formula	space group	system	functional	remark	result
amorphous In-Ga-Zn-O (In:Ga:Zn = 1:3:6)	-	O atom (bonded to 1 Ga and 2 Zn; 3.24 Å from the defect) at an O vacancy (charge +2; the missing O was bonded to 4 Zn; nearest metals Zn at 2.4 Å, Zn at 2.8 Å, Zn at 3.0 Å, Zn at 3.1 Å and Ga at 3.6 Å)	DFT-r2SCAN	such values missed their lab check; a learned potential made the glass; includes a lasting rearrangement of the glass	electric quadrupole coupling constant C_Q of the O-17 nucleus 2.65 MHz; quadrupolar asymmetry parameter η_Q 0.75
Ge₄SeS₃	#2	Bi_S defect, ordered alloy phase, 2i site with 3 Ge in the first coordination shell, ⟨d⟩ = 2.43 Å, atoms exchanged with pure-element reservoirs	DFT-HSE06	not checked against measurements	defect formation energy at mid-gap 1.95 eV; most stable charge state with the Fermi level at midgap -1 e; charge-state +1 formation energy (E_F at the VB maximum) 1.97 eV; charge-state 0 formation energy (E_F at the VB maximum) 2.25 eV; charge-state -1 formation energy (E_F at the VB maximum) 2.77 eV
pre-reactive complex for the protonolysis reaction RhF₆ + CH₃SH → Rh(CH₃S)F₅ + HF in the gas phase	-	spin-3/2 state	ωB97X-D3(BJ)	-	length of the Rh–F bond that is cleaved in the reaction 1.93 Å; Mayer bond order of the Rh–F bond broken in the reaction 0.59; length of the H–S bond that is cleaved in the reaction 1.39 Å; Mayer bond order of the H–S bond broken in the reaction 0.83; r_Rh–S (bond formed during the reaction) 3.60 Å; Mayer bond order of the Rh–S bond formed in the reaction 0.02
adsorbate-free, TiO₂-terminated (001) slab of tetragonal SrTiO₃	-	etch step *OH + *OH → *O + H2O(g) (H2O forming from OH and a neighbouring OH; once the site has reacted with 2 HCl), cell area 1.21 nm²	rev-vdW-DF2//r²SCAN+rVV10	not checked against measurements; a better way to the gas may need less	desorption energy (E_des) of the gas-phase product 1.08 eV
bond scission in adsorbed SiH₂SiH₂ to give 2 SiH₂* on the Co/Si-terminated surface of CoSi₂(110)	-	-	harmonic transition-state theory on rev-vdW-DF2	this method missed its lab check on barriers; the saddle has no imaginary mode on a rigid slab; the barrier may be far too high, as the path may not begin at the reactant's lowest pose	log10(k_f/s⁻¹) at 200 °C 3.0; log10(k_f/s⁻¹) at 300 °C 4.8; log10(k_f/s⁻¹) at 400 °C 6.1; base-10 logarithm of the per-site reverse rate constant in s⁻¹ at 300 °C and unit coverages 8.2
RhSi	#62	vacancy-mediated migration of Sc, substitutional on the Rh site, paired with a Rh vacancy, b < a < c setting, chemical potentials limited by the elemental phases or spontaneous vacancy formation, competing compounds neglected	PBEsol on r²SCAN geometries	the same calculation in r2SCAN missed its lab check; an upper bound; diffusion in real samples may be far faster	activation energy of diffusion with equilibrium vacancies, Rh-rich 5.50 eV; activation energy of diffusion with equilibrium vacancies, Si-rich 3.73 eV
Si	#227	cleavage through a sheet of As on Si sites in the (111) plane, As areal density 7.8 nm⁻², i.e. 1 per 2D primitive cell, uncharged cell, interlayer spacing 2.36 Å at the cut	DFT-r2SCAN	not checked against measurements; the guests' form in the crystal is probably only metastable	change in rigid work of separation per As atom relative to the pure crystal -2.04 eV; σ_max of the rigid traction–separation curve 7.35 GPa; change in peak cohesive stress (σ_max − σ_max,pure)/σ_max,pure -66.9 %
BiSbTe₃	#10	Ga_Sb defect, ordered alloy, chemical potentials referenced to the elemental phases	DFT-HSE06	an unsure finite-size correction; not checked against measurements	defect formation energy at mid-gap -0.16 eV; most stable charge state with the Fermi level at midgap 0.00 e; charge-state 0 formation energy (E_F at the VB maximum) -0.16 eV